Sr2Pd4GeAs3 (space group P-4m2), neutral Pd vacancy defect (site 3 of 3), supercell size: 30 atoms, reference: pure elements by r2SCAN+rVV10 (remark: doubtful: it includes the strain energy of another functional's geometry) => formation energy 1.44 eV
Mg2ScSbO6 (space group R3), neutral Sc interstitial, supercell size: 40 atoms, reference: pure elements by DFT-r2SCAN => formation energy 1.05 eV
Ta2WCN2 (space group P1), neutral Ta vacancy defect (6-fold site), supercell size: 36 atoms, reference: pure elements by r2SCAN+D3(BJ)-ATM+SOC (remark: doubtful: it includes the strain energy of another functional's geometry) => formation energy 4.67 eV
VTa4NbC6 (space group P3m1), neutral Nb vacancy defect, supercell size: 48 atoms, reference: pure elements by DFT-HSE06 (remark: doubtful: it includes the strain energy of another functional's geometry) => formation energy 4.60 eV
Li2CaPbCl6 (space group R3), neutral Ca on the Li site (site 2 of 2), supercell size: 30 atoms, reference: pure elements by DFT-r2SCAN => formation energy -0.51 eV
Pb2CdSnSe4 (space group P2/m), neutral Se on the Cd site, supercell size: 32 atoms, reference: pure elements by MS1 (remark: doubtful: it includes the strain energy of another functional's geometry) => formation energy 1.83 eV
Pd5S2 (space group P-1), neutral Pd vacancy defect (4-fold site), 28-atom simulation cell, S-rich chemical potentials by AM05 (remark: doubtful: it includes the strain energy of another functional's geometry) => formation energy 0.32 eV
GaAlBN3 (space group Cmc21), neutral Al-on-Ga antisite, 24-atom cell, from the pure elements by DFT-PBEsol => formation energy -1.79 eV
Ir3Rh2 (space group I4/mmm), neutral Rh vacancy defect, 25-atom simulation cell, Rh-rich chemical potentials by optB88-vdW (remark: doubtful: it includes the strain energy of another functional's geometry) => formation energy 1.76 eV
Ru6CoCuAl8 (space group P4/mmm), neutral Co-on-Ru antisite (site 3 of 4), 32-atom cell, from the pure elements by DFT-HSE06 (remark: doubtful: it includes the strain energy of another functional's geometry) => formation energy 0.95 eV
TiSiC2 (space group P-4m2), neutral Li in an interstitial position, supercell size: 32 atoms, reference: pure elements by DFT-PBEsol => formation energy 0.20 eV
RuRhAl12 (space group Amm2), neutral Rh vacancy defect, supercell size: 56 atoms, reference: pure elements by DFT-r2SCAN => formation energy 3.83 eV
Ni6In2SnSb (space group P-6m2), neutral Sb on the In site, supercell size: 30 atoms, reference: pure elements by AM05 (remark: doubtful: it includes the strain energy of another functional's geometry) => formation energy -0.68 eV
Sc6PdSi2 (space group P31m), neutral Pd on the Sc site (4-fold site), supercell size: 27 atoms, reference: pure elements by DFT-PBEsol => formation energy -1.14 eV
HfSnO4 (space group I-4m2), neutral O vacancy defect (next to 1 Hf and 2 Sn), supercell size: 30 atoms, reference: pure elements by BEEF-vdW => formation energy 4.20 eV
In6NPSb4 (space group Pmm2), neutral In vacancy defect (next to 1 N), supercell size: 24 atoms, reference: pure elements by DFT-r2SCAN => formation energy 3.06 eV
ScPdZn4 (space group F-43m), neutral Sc-on-Zn antisite, 24-atom cell, from the pure elements by DFT-HSE06 (remark: doubtful: it includes the strain energy of another functional's geometry) => formation energy 1.26 eV
BaNi2Sn2O7 (space group I4/mmm), neutral Sn vacancy, 24-atom cell, from the pure elements by DFT-HSE06 (remark: not the ground state; doubtful: it includes the strain energy of another functional's geometry) => formation energy 10.03 eV
TaCrGaC (space group P-6m2), neutral Cr vacancy defect, supercell size: 32 atoms, reference: pure elements by GAM (remark: doubtful: it includes the strain energy of another functional's geometry) => formation energy 2.42 eV
Nb5In (space group P4/mmm), neutral Nb vacancy defect (next to 14 Nb), 24-atom simulation cell, In-rich chemical potentials by DFT-r2SCAN => formation energy 4.02 eV
RhPd2In4 (space group I4/mmm), neutral In on the Rh site, supercell size: 28 atoms, reference: pure elements by DFT-r2SCAN => formation energy 2.15 eV
Ba2Ti2O5 (space group P4/mmm), neutral Ba vacancy defect (8-fold site), supercell size: 36 atoms, reference: pure elements by DFT (LDA) (remark: doubtful: it includes the strain energy of another functional's geometry) => formation energy 4.11 eV
Sc2In3GaN6 (space group C2/m), neutral Ga-on-In antisite (site 1 of 2), 36-atom cell, from the pure elements by mBEEF (remark: doubtful: it includes the strain energy of another functional's geometry) => formation energy -0.53 eV
Nb2Mo3 (space group R-3m), neutral Mo vacancy defect (next to 2 Mo and 6 Nb), 35-atom simulation cell, Nb-rich chemical potentials by MACE-MPA-0 (machine-learned potential) => formation energy 2.92 eV
Pt2Au13 (space group P-1), neutral Au vacancy defect (site 6 of 7), 30-atom simulation cell, Au-rich chemical potentials by DFT-HSE06 (remark: doubtful: it includes the strain energy of another functional's geometry) => formation energy 0.83 eV
MoV3Se8 (space group Pm), neutral B in an interstitial position, supercell size: 24 atoms, reference: pure elements by r2SCAN+rVV10 (remark: doubtful) => formation energy 1.12 eV
Ge5Te6 (space group C2/m), neutral Ge vacancy (site 1 of 3), 33-atom cell, Ge-rich by DFT (LDA) (remark: doubtful: it includes the strain energy of another functional's geometry) => formation energy 1.34 eV
TiAlNb2C4 (space group P-1), neutral C vacancy defect (next to 1 Al, 3 Nb and 2 Ti), supercell size: 32 atoms, reference: pure elements by DFT (LDA) (remark: doubtful: it includes the strain energy of another functional's geometry) => formation energy 0.44 eV
Ti9VSi6 (space group P312), neutral Ti vacancy (site 2 of 4), 32-atom cell, from the pure elements by r2SCAN+rVV10 => formation energy 2.85 eV
Mn2Cr3FeO8 (space group R-3m), neutral Mn vacancy defect, supercell size: 28 atoms, reference: pure elements by DFT-r2SCAN => formation energy 4.84 eV
WMo7 (space group P4/mmm), neutral W vacancy, 32-atom cell, W-rich by DFT-HSE06 (remark: doubtful: it includes the strain energy of another functional's geometry) => formation energy 3.85 eV
CaRuIrSi2 (space group I-4m2), neutral Si on the Ru site, supercell size: 25 atoms, reference: pure elements by DFT-HSE06 (remark: doubtful: it includes the strain energy of another functional's geometry) => formation energy 2.52 eV